Calculated properties

Task: estimate the DFT-r2SCAN result for MgHgZnP₂ (I4₁/acd, No. 142).
Answer: ΔHf -0.3 eV/atom